Computed values

RPBE//r²SCAN+rVV10 predicts that the etch step (*O)2SiF2 + H2O(g) → (*O)SiF2(OH) + *OH (H2O breaking the Si-O back bond; once the site has reacted with 1 HF) on amorphous SiO2 with 4.1 OH per nm² (at a site where one Si atom starts bonded to F at 1.57, F at 1.57, O at 1.61, O at 1.61 Å, 1.45 nm² cell) (remark: r2SCAN+rVV10 missed its lab check on barriers; a higher saddle may lie on the way; one patch of a glass that a learned potential made; one site of one small amorphous model; the surface is metastable, as it has a lower form) has an energy barrier from the adsorbed state of 1.71 eV, a transition state energy with respect to the separated reactants of 1.30 eV and an E_a,rev of 1.43 eV. r²SCAN+rVV10 gives the reaction Si-H* + aniline → Si-NHPh* + H2 on (NH₂ + H)/Si(100)-(2×1) (1 NH₂ and 1 H per dimer, all NH₂ on the same side of the row) (slab cell with a surface area of 1.18 nm²) (remark: this method missed its lab check on barriers) a reaction barrier from the adsorbed state of 1.98 eV and an E_TS relative to the separated reactants of 1.32 eV.